SiCl₄ + PH₃ → PH₂SiCl₃ + HCl (gas-phase protonolysis) by transition-state theory with Eckart tunneling on CCSD(T)//ωB97X-D3(BJ) (remark: the same calculation in ωB97M-V missed its lab check on rates) => log10 of the bimolecular rate constant in cm³/(molecule·s) at 100 °C (high-pressure limit) -38.8, log10 of the bimolecular rate constant in cm³/(molecule·s) at 200 °C (high-pressure limit) -33.3, log10 of the bimolecular rate constant in cm³/(molecule·s) at 300 °C (high-pressure limit) -29.6, log10 of the bimolecular rate constant in cm³/(molecule·s) at 400 °C (high-pressure limit) -27.1
clean (101̄0)-oriented GaN surface, reaction Ga(CH3)3(g) → Ga(CH3)2* + CH3* (dissociative adsorption; Ga(CH3)2 goes to the N atom and CH3 to the B atom) at two bonded surface atoms (bare B and bare N), in-plane supercell area 1.32 nm² by r²SCAN+rVV10 (remark: this method missed its lab check on barriers) => ΔE‡ (from the adsorbed state) 0.87 eV, ETS relative to separated reactants -0.58 eV, reverse reaction barrier 0.63 eV